crystal  system  functional  remark  result
GeSe$_2$ glass  reaction Ge-Se + HCl → Ge-Cl + H-Se of one molecule with one Ge-Se bond, at one 2.36 Å bond picked as typical, with the attacked Ge bonded to 4 Se, and the leaving Se to 2 Ge at an angle of 102° to the bond  transition-state theory on r2SCAN+rVV10  not checked against measurements; a learned potential made the glass; no tunnelling or back reaction  log10 prefactor (s⁻¹, incl. ZPE term, 25 °C) 13.6; common logarithm of the rate constant in s⁻¹ at T = 400 °C, given a molecule neighboring the bond 8.4; log₁₀ of the pseudo-first-order rate constant per bond in s⁻¹, in equilibrium with gas at 1 bar and 400 °C -2.5; log10 prefactor (s⁻¹, incl. ZPE term, 400 °C) 13.3; common logarithm of the rate constant in s⁻¹ at T = 900 °C, given a molecule neighboring the bond 10.4; log₁₀ of the pseudo-first-order rate constant per bond in s⁻¹, in equilibrium with gas at 1 bar and 900 °C 1.1
Si$_{22}$C$_{22}$O$_{33}$H$_{66}$ supercell representing low-k OSG (SiCOH) with one terminal methyl per Si  reaction Si-CH3 + CH3OH → Si-OCH3 + CH4 of one molecule with one Si-CH3 bond, at one 1.85 Å bond picked for a low product, with the attacked Si bonded to 3 O and 1 C, and the leaving C to 3 H and 1 Si at angles of 111°, 111° and 112° to the bond  transition-state theory on r2SCAN+rVV10  not checked against measurements; the glass is a bond-switching model; no tunnelling or back reaction  log10 prefactor (s⁻¹, incl. ZPE term, 25 °C) 14.2; common logarithm of the rate constant in s⁻¹ at T = 400 °C, given a molecule neighboring the bond 0.9; log₁₀ of the pseudo-first-order rate constant per bond in s⁻¹, in equilibrium with gas at 1 bar and 400 °C -7.4; log10 prefactor (s⁻¹, incl. ZPE term, 400 °C) 13.0; common logarithm of the rate constant in s⁻¹ at T = 900 °C, given a molecule neighboring the bond 5.7; log₁₀ of the pseudo-first-order rate constant per bond in s⁻¹, in equilibrium with gas at 1 bar and 900 °C -2.2
organosilicate glass (SiCOH) with CH2 as a quarter of its bridges (modelled as Si32C16O48H32)  reaction Si-C + CH3OH → Si-OCH3 + H-C of one molecule with one Si-C bond, at one 1.88 Å bond picked as typical, with the attacked Si bonded to 2 O and 2 C, and the leaving C to 2 H and 2 Si at angles of 107°, 108° and 118° to the bond  transition-state theory on r2SCAN+rVV10  not checked against measurements; the glass is a bond-switching model; no tunnelling or back reaction  log10 prefactor (s⁻¹, incl. ZPE term, 900 °C) 12.1
GeS$_2$ glass  reaction Ge-S + H2 → Ge-H + H-S of one molecule with one Ge-S bond, at one 2.26 Å bond picked as typical, with the attacked Ge bonded to 4 S, and the leaving S to 2 Ge at an angle of 82° to the bond  transition-state theory on r2SCAN+rVV10  not checked against measurements; a learned potential made the glass; no tunnelling or back reaction  log10 prefactor (s⁻¹, incl. ZPE term, 900 °C) 11.9
As$_2$Se$_3$ glass  reaction Se-Se + H2 → Se-H + H-Se of one molecule with one Se-Se bond, at one 2.37 Å bond picked for a low product, with the attacked Se bonded to 1 Se and 1 As, and the leaving Se to 1 Se and 1 As at an angle of 97° to the bond  transition-state theory on r2SCAN+rVV10  not checked against measurements; a learned potential made the glass; other bonds change too; no tunnelling or back reaction  log10 prefactor (s⁻¹, incl. ZPE term, 25 °C) 12.6; common logarithm of the rate constant in s⁻¹ at T = 400 °C, given a molecule neighboring the bond -0.1; log₁₀ of the pseudo-first-order rate constant per bond in s⁻¹, in equilibrium with gas at 1 bar and 400 °C -7.4; log10 prefactor (s⁻¹, incl. ZPE term, 400 °C) 12.2; common logarithm of the rate constant in s⁻¹ at T = 900 °C, given a molecule neighboring the bond 4.9; log₁₀ of the pseudo-first-order rate constant per bond in s⁻¹, in equilibrium with gas at 1 bar and 900 °C -1.4
amorphous Si$_{28}$B$_6$P$_4$O$_{75}$ (BPSG, 3 B : 2 P : 14 Si)  reaction Si-O + HBr → Si-Br + H-O of one molecule with one Si-O bond, at one 1.62 Å bond picked as typical, with the attacked Si bonded to 4 O, and the leaving O to 2 Si at an angle of 142° to the bond  transition-state theory on r2SCAN+rVV10  not checked against measurements; the glass is a bond-switching model; rough, as the saddle's unstable mode wasn't resolved; the attacked bond doesn't fully break; no tunnelling or back reaction  log10 prefactor (s⁻¹, incl. ZPE term, 900 °C) 11.9
Si-rich a-SiN:H with 13 at.% H (Si$_{52}$N$_{56}$H$_{16}$ model)  reaction Si-N + HCl → Si-Cl + H-N of one molecule with one Si-N bond, at one 1.73 Å bond picked as typical, with the attacked Si bonded to 1 H, 2 N and 1 Si, and the leaving N to 3 Si at angles of 108° and 127° to the bond  transition-state theory on r2SCAN+rVV10  not checked against measurements; the glass is a bond-switching model; the highest of 2 saddles; rough, as the saddle's unstable mode wasn't resolved; the attacked bond doesn't fully break; a higher saddle may lie on the way; no tunnelling or back reaction  log10 prefactor (s⁻¹, incl. ZPE term, 900 °C) 11.6